r²SCAN gives Ba2CrRuO6 (R-3m, rhombohedral) a calculated band gap of 0.9 eV.
GGA-PBE predicts that ordered CuBr0.2Cl0.8 (I-4, tetragonal) has a density of 4.35 g/cm³, an energy above competing phases of 39 meV/atom and a cohesive energy of 2.84 eV/atom.
GGA-PBE predicts that La3Pt4In4 (Immm, orthorhombic) has a volume of 24 Å³/atom.
r²SCAN gives Sc2VMo2C5 (P63/mmc) a formation energy of -0.4 eV/atom.
r2SCAN+U predicts that Ag2AlCrO4 (R-3m, rhombohedral) has a magnetic moment of 0.0 μB/atom.
GGA-PBE predicts that HfBe5 (P6/mmm, hexagonal) has a shear modulus of 115.5 GPa and a Young's modulus of 268 GPa.
r2SCAN+rVV10 gives SrGa2S4 (I-4) a magnetic moment of 0.0 μB/atom.
r2SCAN+rVV10 predicts that EuSO3 (P21/m) (remark: the magnetic order is undecided) has a largest atomic moment of 6.79 μB, a magnetisation of 1.20 T and a lead of parallel spins over the best other order of 1 meV per magnetic atom.
r²SCAN predicts that CaCu4Sn (F-43m, cubic) has a volume of 15 Å³/atom.
an independent-particle absorption spectrum (r2SCAN, shifted to HSE06's gap) gives LuInN2 (R-3m, rhombohedral) (gap: HSE06, wavelength: 589, thickness: 500) a calculated height of the onset of absorption above the band gap of 0.33 eV, a spread of the onset of absorption between polarisations of 0.19 eV, an absorption coefficient at 589 nm of 0.00 per μm, a limiting solar efficiency of a film 500 nm thick of 5.3 %, a refractive index at 589 nm of 2.81 and a birefringence at 589 nm of 0.087.
r2SCAN+U fit to orders predicts that Co2Mn3F10 (C2/m, monoclinic) (transition: Curie) has a Curie-Weiss temperature by the fit to orders of -50 K, a magnon bandwidth by the fit to orders of 14 meV and a spin-wave stiffness by the fit to orders of 38 meV Å².
r2SCAN+rVV10 gives YPO4·H2O (P3_2, trigonal) a calculated least direct gap of 6.37 eV.
r2SCAN+rVV10 predicts that Zr5Sn2Te3S9 (Pm, monoclinic) (no spin) has a volume of 27 Å³/atom.
r²SCAN predicts that Mn2RuPd6Pt3 (P-3m1, trigonal) has a largest atomic moment of 4.20 μB, a magnetisation of 0.87 T, a size of the spin polarisation at Fermi level of 29 % and a lead of parallel spins over the best other order of 29 meV per magnetic atom.
r²SCAN predicts that Mn3Co4 (R-3, rhombohedral) has a volume of 12 Å³/atom.
r²SCAN predicts that Nd3Mn4Rh9B2 (P6/mmm) has a density of 9.17 g/cm³, an energy above competing phases of 12 meV/atom and a states at Fermi level of 0.44 per eV per atom.